When gaseous FeBr(CO)4⁺ (singlet, cation of: bromotetracarbonyliron) is calculated with ωB97X-D3(BJ) (remark: a ground state's spin is unsure), the largest C-Fe-C angle is 170 degrees.